Calculated properties

At the r2SCAN level, S diffusing interstitially in β-Ga₂O₃ (space group C2/m) (path: the lowest for long-range travel along one line, charge +2) (remark: a rival form or path lies close; not checked against measurements) shows a migration barrier at a hydrostatic volume change of -1.5% of 0.809 eV, a migration barrier at a hydrostatic volume change of +1.5% of 0.948 eV, a migration barrier at -2% biaxial strain in the (001) plane of 0.562 eV, a migration barrier at +2% biaxial strain in the (001) plane of 1.200 eV, a migration barrier at -1% strain under uniaxial stress along [100] of 0.818 eV and a migration barrier at +1% strain under uniaxial stress along [100] of 0.943 eV.